AsTiV (P4/nmm)
functional: HSE
density of states within about 0.2 eV of the Fermi level: 0.290 states/eV per atom

Hf₂OTi₂ (P4/mmm)
functional: r²SCAN
volume: 16.1 Å³ per atom

Al₂Te₅ (I4/m)
functional: r²SCAN
energy of formation: -0.40 eV per atom

PtRh (I4₁/amd)
functional: r²SCAN
lowest optical phonon at the zone centre (negative if imaginary): 119.7 cm⁻¹

ordered Ga₀.₅Al₀.₅N (Pmm2)
functional: HSE
calculated band gap: 3.91 eV

AgN₂P (I4̄2d), at a pressure of 16 GPa
functional: mBJ
calculated smallest direct gap: 3.841 eV

AgAu2SF2 (Immm)
functional: r²SCAN
volume: 16.9 Å³ per atom

AlC₄Ta₂Ti (P2/m)
functional: r²SCAN
density of states within about 0.2 eV of the Fermi level: 0.192 states/eV per atom

BaCaF₆Hg (Imm2)
functional: r²SCAN
volume: 15.7 Å³ per atom

B2NP (Pmn21)
functional: HLE17
hole mass (harmonic mean over directions): 0.405 m_e

As₂B₃GaSb₂ (Cm), uniaxial [010] strain of +2%
functional: r²SCAN
lattice constant a: 12.21 Å
lattice constant b: 3.755 Å
lattice constant c: 6.482 Å
density: 5.623 g/cm³
mean distance to the nearest neighbour: 2.199 Å
shortest distance from B to its first shell of neighbours: 2.104 Å

ordered GaP₀.₂As₀.₈ (I4̄m2), lattice parameters set to In₅PAs₄ values
functional: PET-OMAD-S+D3(BJ) (machine-learned potential)
lowest optical phonon at the zone centre (negative if imaginary): 55.95 cm⁻¹